Calculated properties

monoclinic Ag2Mg2AsO6 [C2/m] / HSE06 / maximum absolute site-projected moment within Ag spheres: 0.23 μB